DFT results

crystal & space group & functional & plasma frequency [eV] & rms Fermi velocity [×10⁵ m/s] & resistivity times mean free path [×10⁻¹⁶ Ω m²] & lowest plasma frequency [eV] & highest plasma frequency [eV] & resistivity times mean free path along best axis [×10⁻¹⁶ Ω m²] \\
\hline
tetragonal Nb-V-Mo compound Nb$_{2}$VMo$_{3}$ & No. 123 & r2SCAN & 7.63 & 7.72 & 6.87 & 6.93 & 7.96 & 6.35 \\